## homogeneous gas-phase silylation step SiH(CH3)3 + SiH4 → CH3Si(CH3)2SiH3 + H2
transition-state theory with Eckart tunneling on ωB97M-V//ωB97X-D3(BJ) results
remark: not checked against measurements
log10 of the rate constant in cm³ molecule⁻¹ s⁻¹ (100 °C, high-pressure limit): -55.6
log10 of the rate constant in cm³ molecule⁻¹ s⁻¹ (200 °C, high-pressure limit): -46.5
log10 of the rate constant in cm³ molecule⁻¹ s⁻¹ (300 °C, high-pressure limit): -40.5
log10 of the rate constant in cm³ molecule⁻¹ s⁻¹ (400 °C, high-pressure limit): -36.3

## addition reaction MoO2I2 + SiH2Cl2 → MoO(SiH2ClO)ClI2 in the gas phase
transition-state theory with Eckart tunneling on r2SCAN-D4//ωB97X-D3(BJ) results
remark: not checked against measurements; may be far slower at low pressure
log10 of the rate constant in cm³ molecule⁻¹ s⁻¹ (100 °C, high-pressure limit): -25.0
log10 of the rate constant in cm³ molecule⁻¹ s⁻¹ (200 °C, high-pressure limit): -23.0
log10 of the rate constant in cm³ molecule⁻¹ s⁻¹ (300 °C, high-pressure limit): -21.6
log10 of the rate constant in cm³ molecule⁻¹ s⁻¹ (400 °C, high-pressure limit): -20.7

## the gas-phase reaction Si(CH3)3(NHSi(CH3)3) + Si(NH2)(OSiH3)3 → Si(CH3)3(NHSi(OSiH3)3) + Si(CH3)3(NH2), second reactant: a molecular model of an amino group on oxide; surface modeled: silicon oxynitride
transition-state theory with Eckart tunneling on r2SCAN-D4//ωB97X-D3(BJ) results
remark: not checked against measurements
log10 of the rate constant in cm³ molecule⁻¹ s⁻¹ (100 °C, high-pressure limit): -37.0
log10 of the rate constant in cm³ molecule⁻¹ s⁻¹ (200 °C, high-pressure limit): -33.1
log10 of the rate constant in cm³ molecule⁻¹ s⁻¹ (300 °C, high-pressure limit): -30.6
log10 of the rate constant in cm³ molecule⁻¹ s⁻¹ (400 °C, high-pressure limit): -28.8

## metathesis reaction RhCl(CO)2 + Si2H6 → RhH(CO)2 + SiH3SiH2Cl in the gas phase
transition-state theory with Eckart tunneling on r2SCAN-D4//ωB97X-D3(BJ) results
remark: not checked against measurements; one step's saddle wasn't found in DFT; overstated, as the saddle lies below the reactants; the pair may be trapped as a complex
log10 of the rate constant in cm³ molecule⁻¹ s⁻¹ (100 °C, high-pressure limit): -9.9
log10 of the rate constant in cm³ molecule⁻¹ s⁻¹ (200 °C, high-pressure limit): -9.8
log10 of the rate constant in cm³ molecule⁻¹ s⁻¹ (300 °C, high-pressure limit): -10.1
log10 of the rate constant in cm³ molecule⁻¹ s⁻¹ (400 °C, high-pressure limit): -10.7

## gas-phase reaction Mo(MeCp)(CO)(NO) + SiH3OH → MoH(OSiH3)(MeCp)(CO)(NO), second reactant: a molecular model of a lone silanol, in its smallest model; surface modeled: silica
transition-state theory with Eckart tunneling on ωB97M-V//ωB97X-D3(BJ) results
remark: not checked against measurements; overstated, as the saddle lies below the reactants
log10 of the rate constant in cm³ molecule⁻¹ s⁻¹ (100 °C, high-pressure limit): -13.8
log10 of the rate constant in cm³ molecule⁻¹ s⁻¹ (200 °C, high-pressure limit): -14.1
log10 of the rate constant in cm³ molecule⁻¹ s⁻¹ (300 °C, high-pressure limit): -14.3
log10 of the rate constant in cm³ molecule⁻¹ s⁻¹ (400 °C, high-pressure limit): -14.5

## oxidative addition RhCl3(g) + HCl(g) → RhHCl4(g)
transition-state theory with Eckart tunneling on PBE0-D3(BJ)//ωB97X-D3(BJ) results
remark: the same calculation in ωB97M-V missed its lab check on rates; a ground state's spin is unsure; needs a change of spin, so may be far slower; may be far slower at low pressure; a path in another spin may be far faster
log10 of the rate constant in cm³ molecule⁻¹ s⁻¹ (100 °C, triplet path, high-pressure limit): -23.7
log10 of the rate constant in cm³ molecule⁻¹ s⁻¹ (200 °C, triplet path, high-pressure limit): -21.3
log10 of the rate constant in cm³ molecule⁻¹ s⁻¹ (300 °C, triplet path, high-pressure limit): -19.6
log10 of the rate constant in cm³ molecule⁻¹ s⁻¹ (400 °C, triplet path, high-pressure limit): -18.4

## the gas-phase silylation IrCl3 + Si2H6 → Ir(SiH3)Cl2 + SiH3Cl
transition-state theory with Eckart tunneling on PW6B95-D3(BJ)//ωB97X-D3(BJ) results
remark: not checked against measurements; overstated, as the saddle lies below the reactants; strong spin-orbit coupling is left out
log10 of the rate constant in cm³ molecule⁻¹ s⁻¹ (100 °C, high-pressure limit): -9.5
log10 of the rate constant in cm³ molecule⁻¹ s⁻¹ (200 °C, high-pressure limit): -9.7
log10 of the rate constant in cm³ molecule⁻¹ s⁻¹ (300 °C, high-pressure limit): -10.4
log10 of the rate constant in cm³ molecule⁻¹ s⁻¹ (400 °C, high-pressure limit): -10.9

## the gas-phase ligand exchange SiCl(CH3)3 + Zn(C2H5)2 → Si(CH2CH3)(CH3)3 + Zn(C2H5)Cl
transition-state theory with Eckart tunneling on r2SCAN-D4//ωB97X-D3(BJ) results
remark: not checked against measurements
log10 of the rate constant in cm³ molecule⁻¹ s⁻¹ (100 °C, high-pressure limit): -33.2
log10 of the rate constant in cm³ molecule⁻¹ s⁻¹ (200 °C, high-pressure limit): -29.5
log10 of the rate constant in cm³ molecule⁻¹ s⁻¹ (300 °C, high-pressure limit): -27.1
log10 of the rate constant in cm³ molecule⁻¹ s⁻¹ (400 °C, high-pressure limit): -25.4

## the gas-phase abstraction TiCpCl3 + H → TiCpCl2 + HCl
transition-state theory with Eckart tunneling on ωB97M-V//ωB97X-D3(BJ) results
remark: not checked against measurements
log10 of the rate constant in cm³ molecule⁻¹ s⁻¹ (100 °C, high-pressure limit): -14.7
log10 of the rate constant in cm³ molecule⁻¹ s⁻¹ (200 °C, high-pressure limit): -13.9
log10 of the rate constant in cm³ molecule⁻¹ s⁻¹ (300 °C, high-pressure limit): -13.4
log10 of the rate constant in cm³ molecule⁻¹ s⁻¹ (400 °C, high-pressure limit): -13.0

## insertion BBr3(g) + SiCl2(g) → BBr2SiBrCl2(g)
transition-state theory with Eckart tunneling on PW6B95-D3(BJ)//ωB97X-D3(BJ) results
remark: the same calculation in ωB97M-V missed its lab check on rates; overstated, as the saddle lies below the reactants; may be far slower at low pressure
log10 of the rate constant in cm³ molecule⁻¹ s⁻¹ (100 °C, high-pressure limit): -13.5
log10 of the rate constant in cm³ molecule⁻¹ s⁻¹ (200 °C, high-pressure limit): -13.7
log10 of the rate constant in cm³ molecule⁻¹ s⁻¹ (300 °C, high-pressure limit): -13.8
log10 of the rate constant in cm³ molecule⁻¹ s⁻¹ (400 °C, high-pressure limit): -13.9

## the gas-phase oxygen transfer Co(CO)2(NO) + N2O → CoO(CO)2(NO) + N2
transition-state theory with Eckart tunneling on PW6B95-D3(BJ)//ωB97X-D3(BJ) results
remark: the same calculation in ωB97M-V missed its lab check on rates; spin-contaminated; a lower saddle may exist; one step's saddle wasn't found in DFT; needs a change of spin, so may be far slower
log10 of the rate constant in cm³ molecule⁻¹ s⁻¹ (100 °C, triplet path, high-pressure limit): -29.2
log10 of the rate constant in cm³ molecule⁻¹ s⁻¹ (200 °C, triplet path, high-pressure limit): -25.6
log10 of the rate constant in cm³ molecule⁻¹ s⁻¹ (300 °C, triplet path, high-pressure limit): -23.3
log10 of the rate constant in cm³ molecule⁻¹ s⁻¹ (400 °C, triplet path, high-pressure limit): -21.6

## metathesis reaction SiH2I2 + Zn(C2H5)2 → SiHI2CH2CH3 + ZnH(C2H5) in the gas phase
transition-state theory with Eckart tunneling on PBE0-D3(BJ)//ωB97X-D3(BJ) results
remark: not checked against measurements
log10 of the rate constant in cm³ molecule⁻¹ s⁻¹ (100 °C, high-pressure limit): -29.5
log10 of the rate constant in cm³ molecule⁻¹ s⁻¹ (200 °C, high-pressure limit): -26.5
log10 of the rate constant in cm³ molecule⁻¹ s⁻¹ (300 °C, high-pressure limit): -24.6
log10 of the rate constant in cm³ molecule⁻¹ s⁻¹ (400 °C, high-pressure limit): -23.2

## oxidative addition CuCl(g) + SiH2Cl2(g) → Cu(SiH2Cl)Cl2(g)
transition-state theory with Eckart tunneling on CCSD(T)//ωB97X-D3(BJ) results
remark: the same calculation in ωB97M-V missed its lab check on rates; needs a change of spin, so may be far slower; may be far slower at low pressure; a path in another spin may be far faster; its basis overbinds saddles with such heavy atoms, so the barrier is probably too low
log10 of the rate constant in cm³ molecule⁻¹ s⁻¹ (100 °C, triplet path, high-pressure limit): -48.0
log10 of the rate constant in cm³ molecule⁻¹ s⁻¹ (200 °C, triplet path, high-pressure limit): -40.6
log10 of the rate constant in cm³ molecule⁻¹ s⁻¹ (300 °C, triplet path, high-pressure limit): -35.7
log10 of the rate constant in cm³ molecule⁻¹ s⁻¹ (400 °C, triplet path, high-pressure limit): -32.2

## gas-phase oxidative addition RhCp(CO) + CH4 → RhH(CH3)Cp(CO)
transition-state theory with Eckart tunneling on ωB97M-V//ωB97X-D3(BJ) results
remark: this method missed its lab check on rates; overstated, as the saddle lies below the reactants; may be far slower at low pressure
log10 of the rate constant in cm³ molecule⁻¹ s⁻¹ (100 °C, high-pressure limit): -10.2
log10 of the rate constant in cm³ molecule⁻¹ s⁻¹ (200 °C, high-pressure limit): -10.8
log10 of the rate constant in cm³ molecule⁻¹ s⁻¹ (300 °C, high-pressure limit): -11.1
log10 of the rate constant in cm³ molecule⁻¹ s⁻¹ (400 °C, high-pressure limit): -11.4

## gas-phase silylation Ti(N(CH3)2)3Cp + Si2H6 → Ti(N(CH3)2)2(SiH3)Cp + SiH3N(CH3)2
transition-state theory with Eckart tunneling on PBE0-D3(BJ)//ωB97X-D3(BJ) results
remark: not checked against measurements
log10 of the rate constant in cm³ molecule⁻¹ s⁻¹ (100 °C, high-pressure limit): -34.7
log10 of the rate constant in cm³ molecule⁻¹ s⁻¹ (200 °C, high-pressure limit): -31.2
log10 of the rate constant in cm³ molecule⁻¹ s⁻¹ (300 °C, high-pressure limit): -28.8
log10 of the rate constant in cm³ molecule⁻¹ s⁻¹ (400 °C, high-pressure limit): -27.1

## WO2Cl2 + N2H4 → WO2(NH2NH)Cl + HCl (gas-phase protonolysis)
transition-state theory with Eckart tunneling on CCSD(T)//ωB97X-D3(BJ) results
remark: the same calculation in ωB97M-V missed its lab check on rates; its basis overbinds saddles with such heavy atoms, so the barrier is probably too low
log10 of the rate constant in cm³ molecule⁻¹ s⁻¹ (100 °C, high-pressure limit): -16.4
log10 of the rate constant in cm³ molecule⁻¹ s⁻¹ (200 °C, high-pressure limit): -16.0
log10 of the rate constant in cm³ molecule⁻¹ s⁻¹ (300 °C, high-pressure limit): -15.8
log10 of the rate constant in cm³ molecule⁻¹ s⁻¹ (400 °C, high-pressure limit): -15.5

## gas-phase ligand exchange Pt(CH3)3Cp + AlH3 → PtH(CH3)3 + AlH2Cp
transition-state theory with Eckart tunneling on PBE0-D3(BJ)//ωB97X-D3(BJ) results
remark: not checked against measurements; one step's saddle wasn't found in DFT; the pair may be trapped as a complex
log10 of the rate constant in cm³ molecule⁻¹ s⁻¹ (100 °C, high-pressure limit): -18.3
log10 of the rate constant in cm³ molecule⁻¹ s⁻¹ (200 °C, high-pressure limit): -16.0
log10 of the rate constant in cm³ molecule⁻¹ s⁻¹ (300 °C, high-pressure limit): -14.9
log10 of the rate constant in cm³ molecule⁻¹ s⁻¹ (400 °C, high-pressure limit): -14.7

## MoCl5 + CH3OH → Mo(CH3O)Cl4 + HCl (gas-phase protonolysis)
transition-state theory with Eckart tunneling on PW6B95-D3(BJ)//ωB97X-D3(BJ) results
remark: the same calculation in ωB97M-V missed its lab check on rates
log10 of the rate constant in cm³ molecule⁻¹ s⁻¹ (100 °C, high-pressure limit): -15.4
log10 of the rate constant in cm³ molecule⁻¹ s⁻¹ (200 °C, high-pressure limit): -15.2
log10 of the rate constant in cm³ molecule⁻¹ s⁻¹ (300 °C, high-pressure limit): -15.0
log10 of the rate constant in cm³ molecule⁻¹ s⁻¹ (400 °C, high-pressure limit): -14.9

## gas-phase oxidative addition Ru(PhEt) + NH3 → RuH(PhEt)(NH2), PhEt: ethylbenzene
transition-state theory with Eckart tunneling on r2SCAN-D4//ωB97X-D3(BJ) (ωB97X-V for some structures) results
remark: the same calculation in ωB97M-V missed its lab check on rates; needs a change of spin, so may be far slower; may be far slower at low pressure
log10 of the rate constant in cm³ molecule⁻¹ s⁻¹ (100 °C, triplet path, high-pressure limit): -9.8
log10 of the rate constant in cm³ molecule⁻¹ s⁻¹ (200 °C, triplet path, high-pressure limit): -10.4
log10 of the rate constant in cm³ molecule⁻¹ s⁻¹ (300 °C, triplet path, high-pressure limit): -10.8
log10 of the rate constant in cm³ molecule⁻¹ s⁻¹ (400 °C, triplet path, high-pressure limit): -11.0

## gas-phase reaction HfCp2Cl2 + HOSiH2OSiH2OH → Hf(OSiH2OSiH2OH)Cp2Cl + HCl, second reactant: a molecular model of a pair of neighbouring silanols; surface modeled: silica
transition-state theory with Eckart tunneling on r2SCAN-D4//ωB97X-D3(BJ) results
remark: not checked against measurements; a proton relay through the neighboring OH wasn't searched, and can be far lower; a lower saddle may exist; overstated, as the saddle lies below the reactants
log10 of the rate constant in cm³ molecule⁻¹ s⁻¹ (100 °C, high-pressure limit): -15.9
log10 of the rate constant in cm³ molecule⁻¹ s⁻¹ (200 °C, high-pressure limit): -16.2
log10 of the rate constant in cm³ molecule⁻¹ s⁻¹ (300 °C, high-pressure limit): -16.4
log10 of the rate constant in cm³ molecule⁻¹ s⁻¹ (400 °C, high-pressure limit): -16.6

## the gas-phase protolysis RuF5 + N2H4 → Ru(NH2NH)F4 + HF
transition-state theory with Eckart tunneling on r2SCAN-D4//ωB97X-D3(BJ) results
remark: the same calculation in ωB97M-V missed its lab check on rates; in ωB97M-V at 300 °C it's limited by collisions, so only an upper bound; needs a change of spin, so may be far slower; overstated, as the saddle lies below the reactants
log10 of the rate constant in cm³ molecule⁻¹ s⁻¹ (100 °C, quartet path, high-pressure limit): -9.4
log10 of the rate constant in cm³ molecule⁻¹ s⁻¹ (200 °C, quartet path, high-pressure limit): -9.3
log10 of the rate constant in cm³ molecule⁻¹ s⁻¹ (300 °C, quartet path, high-pressure limit): -9.3
log10 of the rate constant in cm³ molecule⁻¹ s⁻¹ (400 °C, quartet path, high-pressure limit): -9.4

## gas-phase reaction WF6 + SiH(NH2)3 → WHF5 + SiF(NH2)3, second reactant: a molecular model of a hydride on nitride; surface modeled: silicon nitride
transition-state theory with Eckart tunneling on PW6B95-D3(BJ)//ωB97X-D3(BJ) results
remark: not checked against measurements; part of the path wasn't followed, so the barrier may be higher
log10 of the rate constant in cm³ molecule⁻¹ s⁻¹ (100 °C, high-pressure limit): -20.6
log10 of the rate constant in cm³ molecule⁻¹ s⁻¹ (200 °C, high-pressure limit): -19.4
log10 of the rate constant in cm³ molecule⁻¹ s⁻¹ (300 °C, high-pressure limit): -18.6
log10 of the rate constant in cm³ molecule⁻¹ s⁻¹ (400 °C, high-pressure limit): -18.0

## the gas-phase reaction Ru(cyclo[CHCHCHCHN])(EtCp) + Si(OH)(NH2)3 → Ru(cyclo[CHCHCHCHN])(OSi(NH2)3) + EtCpH, second reactant: a molecular model of a silanol on nitride; surface modeled: silicon nitride; EtCpH: 1-ethylcyclopentadiene
transition-state theory with Eckart tunneling on PBE0-D3(BJ)//ωB97X-D3(BJ) results
remark: not checked against measurements; another of the model's groups binds in the highest saddle, which may lie too low; part of the path wasn't followed, so the barrier may be higher
log10 of the rate constant in cm³ molecule⁻¹ s⁻¹ (100 °C, high-pressure limit): -39.1
log10 of the rate constant in cm³ molecule⁻¹ s⁻¹ (200 °C, high-pressure limit): -34.5
log10 of the rate constant in cm³ molecule⁻¹ s⁻¹ (300 °C, high-pressure limit): -31.4
log10 of the rate constant in cm³ molecule⁻¹ s⁻¹ (400 °C, high-pressure limit): -29.3

## the gas-phase protolysis Ru(EtCp)2 + CH3OH → Ru(CH3O)(EtCp) + EtCpH, EtCpH: 1-ethylcyclopentadiene
transition-state theory with Eckart tunneling on ωB97M-V//ωB97X-D3(BJ) results
remark: this method missed its lab check on rates
log10 of the rate constant in cm³ molecule⁻¹ s⁻¹ (100 °C, high-pressure limit): -43.3
log10 of the rate constant in cm³ molecule⁻¹ s⁻¹ (200 °C, high-pressure limit): -36.5
log10 of the rate constant in cm³ molecule⁻¹ s⁻¹ (300 °C, high-pressure limit): -32.6
log10 of the rate constant in cm³ molecule⁻¹ s⁻¹ (400 °C, high-pressure limit): -29.8

## the gas-phase reaction MoO2Br2 + SiH(OSiH3)3 → MoH(O)(OSi(OSiH3)3)Br2, second reactant: a molecular model of a hydride; surface modeled: silica
transition-state theory with Eckart tunneling on PBE0-D3(BJ)//ωB97X-D3(BJ) results
remark: not checked against measurements
log10 of the rate constant in cm³ molecule⁻¹ s⁻¹ (100 °C, high-pressure limit): -24.4
log10 of the rate constant in cm³ molecule⁻¹ s⁻¹ (200 °C, high-pressure limit): -22.7
log10 of the rate constant in cm³ molecule⁻¹ s⁻¹ (300 °C, high-pressure limit): -21.6
log10 of the rate constant in cm³ molecule⁻¹ s⁻¹ (400 °C, high-pressure limit): -20.8

## metathesis reaction SiF4 + SiH3N(CH3)2 → SiF3N(CH3)2 + SiH3F in the gas phase
transition-state theory with Eckart tunneling on ωB97M-V//ωB97X-D3(BJ) results
remark: not checked against measurements
log10 of the rate constant in cm³ molecule⁻¹ s⁻¹ (100 °C, high-pressure limit): -20.4
log10 of the rate constant in cm³ molecule⁻¹ s⁻¹ (200 °C, high-pressure limit): -19.3
log10 of the rate constant in cm³ molecule⁻¹ s⁻¹ (300 °C, high-pressure limit): -18.6
log10 of the rate constant in cm³ molecule⁻¹ s⁻¹ (400 °C, high-pressure limit): -18.0

## SiH2Cl2 + H2O2 → SiH2ClOOH + HCl (gas-phase protonolysis)
transition-state theory with Eckart tunneling on r2SCAN-D4//ωB97X-D3(BJ) results
remark: the same calculation in ωB97M-V missed its lab check on rates; part of the path wasn't followed, so the barrier may be higher
log10 of the rate constant in cm³ molecule⁻¹ s⁻¹ (100 °C, high-pressure limit): -21.8
log10 of the rate constant in cm³ molecule⁻¹ s⁻¹ (200 °C, high-pressure limit): -20.1
log10 of the rate constant in cm³ molecule⁻¹ s⁻¹ (300 °C, high-pressure limit): -19.0
log10 of the rate constant in cm³ molecule⁻¹ s⁻¹ (400 °C, high-pressure limit): -18.2

## gas-phase ligand exchange Pt(acac)2 + SiH2Cl2 → Pt(acac)Cl + SiH2ClOC(CH3)(CHC(CH3)(O)), acac: acetylacetonate
transition-state theory with Eckart tunneling on ωB97M-V//ωB97X-D3(BJ) results
remark: not checked against measurements
log10 of the rate constant in cm³ molecule⁻¹ s⁻¹ (100 °C, high-pressure limit): -29.9
log10 of the rate constant in cm³ molecule⁻¹ s⁻¹ (200 °C, high-pressure limit): -26.7
log10 of the rate constant in cm³ molecule⁻¹ s⁻¹ (300 °C, high-pressure limit): -24.6
log10 of the rate constant in cm³ molecule⁻¹ s⁻¹ (400 °C, high-pressure limit): -23.1

## gas-phase ligand exchange Ru(dmpd)2 + Al(CH3)3 → Ru(dmpd)(CH3) + Al(dmpd)(CH3)2, dmpd: 2,4-dimethylpentadienyl
transition-state theory with Eckart tunneling on PW6B95-D3(BJ)//ωB97X-D3(BJ) results
remark: not checked against measurements; in ωB97M-V at 300 °C it's limited by the products' separation, so only an upper bound
log10 of the rate constant in cm³ molecule⁻¹ s⁻¹ (100 °C, high-pressure limit): -36.7
log10 of the rate constant in cm³ molecule⁻¹ s⁻¹ (200 °C, high-pressure limit): -30.3
log10 of the rate constant in cm³ molecule⁻¹ s⁻¹ (300 °C, high-pressure limit): -26.2
log10 of the rate constant in cm³ molecule⁻¹ s⁻¹ (400 °C, high-pressure limit): -23.2

## gas-phase abstraction pathway from SiH2I2 + CH3 to SiHI2 + CH4
transition-state theory with Eckart tunneling on CCSD(T)//ωB97X-D3(BJ) results
remark: this method's rates of abstraction were about tenfold off measurements; its basis overbinds saddles with such heavy atoms, so the barrier is probably too low
log10 of the rate constant in cm³ molecule⁻¹ s⁻¹ (100 °C, high-pressure limit): -15.2
log10 of the rate constant in cm³ molecule⁻¹ s⁻¹ (200 °C, high-pressure limit): -14.6
log10 of the rate constant in cm³ molecule⁻¹ s⁻¹ (300 °C, high-pressure limit): -14.1
log10 of the rate constant in cm³ molecule⁻¹ s⁻¹ (400 °C, high-pressure limit): -13.8

## insertion SiH3N(CH3)2(g) + SiF2(g) → CH3N(CH3)SiH2SiHF2(g)
transition-state theory with Eckart tunneling on r2SCAN-D4//ωB97X-D3(BJ) results
remark: the same calculation in ωB97M-V missed its lab check on rates; may be far slower at low pressure
log10 of the rate constant in cm³ molecule⁻¹ s⁻¹ (100 °C, high-pressure limit): -20.3
log10 of the rate constant in cm³ molecule⁻¹ s⁻¹ (200 °C, high-pressure limit): -19.2
log10 of the rate constant in cm³ molecule⁻¹ s⁻¹ (300 °C, high-pressure limit): -18.4
log10 of the rate constant in cm³ molecule⁻¹ s⁻¹ (400 °C, high-pressure limit): -17.9

## gas-phase silylation Al(CH3CH(CH3)O)(CH3)2 + Si2H6 → Al(CH3CH(CH3)O)(SiH3)(CH3) + SiH3CH3
transition-state theory with Eckart tunneling on PW6B95-D3(BJ)//ωB97X-D3(BJ) results
remark: not checked against measurements
log10 of the rate constant in cm³ molecule⁻¹ s⁻¹ (100 °C, high-pressure limit): -34.7
log10 of the rate constant in cm³ molecule⁻¹ s⁻¹ (200 °C, high-pressure limit): -30.8
log10 of the rate constant in cm³ molecule⁻¹ s⁻¹ (300 °C, high-pressure limit): -28.2
log10 of the rate constant in cm³ molecule⁻¹ s⁻¹ (400 °C, high-pressure limit): -26.4